Simulation summary

[PET-OMat-S+D3(BJ) (machine-learned potential)] Al5P3As2 (I-4m2), -1.5% biaxial strain in the (110) plane: E_strain = 3.596 meV atom⁻¹, mean in-plane stress σ∥ (positive = tensile) = -1.829 GPa
[SevenNet-l3i5 (machine-learned potential)] Ta₂ScYO₈ (P2), -1.6% (001) biaxial strain: E_strain = 5.120 meV atom⁻¹, mean in-plane stress σ∥ (positive = tensile) = -4.139 GPa
[CHGNet 0.3.0 (machine-learned potential)] Al₂YLaS₆ (R32), +1.2% (0001) biaxial strain: E_strain = 2.203 meV atom⁻¹, mean in-plane stress σ∥ (positive = tensile) = 1.433 GPa
[MACE-MPA-0 (machine-learned potential)] TaNbN2 (Pmm2), +1.5% shear strain between [100] and [001]: E_strain = 0.985 meV atom⁻¹, shearing stress = 1.932 GPa
[PET-OMat-S+D3(BJ) (machine-learned potential)] Ti₃ZrO₈ (C222), sheared by +3.6% between the [100] and [010] axes: E_strain = 1.509 meV atom⁻¹, shearing stress = 1.082 GPa
[GGA-PBEsol] Mg₂LaKO₄ (P4/mmm), -3% (001) biaxial strain: E_strain = 28.02 meV atom⁻¹, mean in-plane stress σ∥ (positive = tensile) = -10.61 GPa
[Stillinger-Weber (force field)] zinc-blende ZnS (F-43m), +1% uniaxial strain along [111]: E_strain = 0.391 meV atom⁻¹, stress along the uniaxial loading direction (positive for tension) = 0.511 GPa
[PET-OMat-S (machine-learned potential)] Sn₂Si₃ (Cm), +2% (001) biaxial strain: E_strain = 6.958 meV atom⁻¹, mean in-plane stress σ∥ (positive = tensile) = 2.083 GPa